Computed values

r²SCAN+rVV10//rev-vdW-DF2 run on CH3C(C)C(CH2)(CH3)O on Ru(0001) (remark: the same calculation in rev-vdW-DF2 missed its lab check) finished: energy of formation from CH4(g), H2O(g) and H2(g) = 4.72 eV
HSE06 run on O at an interstitial site in amorphous In-Ga-Zn oxide (In:Ga:Zn = 1:1:4 at. ratio), at a site where it rests at charge 0 as a peroxide ion, with O bonded to Zn at 2.09 Å, Zn at 2.48 Å, In at 2.58 Å, and O bonded to Zn at 2.07 Å, In at 2.20 Å, In at 2.23 Å, Fermi level at the conduction band minimum, against ½O2 (remark: a learned potential made the glass; not checked against measurements, and a related check on crystals missed; a single hole may be bound too weakly; one site in one model) finished: E^f (q = -1) = 0.37 eV
RPBE//rev-vdW-DF2 run on Cu(CH3NC(CH3)NCH2) adsorbed on Al-terminated θ-CuAl2(001) (remark: the same calculation in rev-vdW-DF2 missed its lab check; some starts fell apart, so it may be short-lived) finished: formation energy ΔE_f with respect to solid copper and gaseous CH4, NH3 and H2 = 4.85 eV
DD-PBE0 run on O interstitial defect in a low-density amorphous InGaZnO4 network (5.53 g cm⁻³), at a site where it rests at charge 0 as a peroxide ion, with O bonded to In at 2.29 Å, In at 2.29 Å, and O bonded to In at 2.12 Å, In at 2.22 Å, In at 2.31 Å, Fermi level at the conduction band minimum, against ½O2 (remark: a learned potential made the glass; not checked against measurements, and a related check on crystals missed; one site in one model) finished: E^f (q = 0) = 1.26 eV, E^f (q = -2) = -2.12 eV
RPBE//rev-vdW-DF2 run on adsorbed Ti(C2H4)Br3 on the Al-terminated γ-TiAl(110) surface (remark: the same calculation in rev-vdW-DF2 missed its lab check) finished: formation energy ΔE_f with respect to solid titanium and gaseous HBr, CH4 and H2 = -2.26 eV
RPBE on r²SCAN geometries run on Ta vacancy (V_Ta) in amorphous Cu50Ta50, averaged over sites (remark: not checked against measurements; a learned potential made the glass; only 2 sites gave a value; sites were chosen for an easy hop of the host's atom) finished: vacancy formation energy relative to bulk Ta = 2.09 eV
r²SCAN+rVV10//rev-vdW-DF2 run on OH on the (111) surface of iridium precovered with 13.6 fluorine atoms per nm², A = 1.03 nm² (remark: the same calculation in rev-vdW-DF2 missed its lab check on clean surfaces) finished: energy of formation from H2O(g) and H2(g) = -0.35 eV, adsorption energy relative to that on the clean surface (positive = destabilized) = -0.45 eV
optB88-vdW//rev-vdW-DF2 run on MoHF4 on Mo(110) (remark: the same calculation in rev-vdW-DF2 missed its lab check; some starts fell apart, so it may be short-lived) finished: E_form (ref. Mo(s), HF(g), H2(g)) = -4.50 eV